Computed values

According to r2SCAN, monoclinic Sc5Al3Ir4Co2Ni2 (Pm, #6) has an average distance from Sc to its 8 nearest neighbors of 2.689 Å and an average distance from Al to its 8 nearest neighbors of 2.673 Å.